Q: What does HISS + transition-state theory with r2SCAN prefactors give for H interstitial in low-density amorphous InGaZnO4 (5.53 g/cm³) (168-atom cell, configuration 7) (remark: a learned potential made the glass; the activation energy is too high, to judge by measurements)?
A: The log10 of the pre-exponential factor of the diffusion coefficient in cm²/s, q = +1, from 100 to 400 °C is -0.6.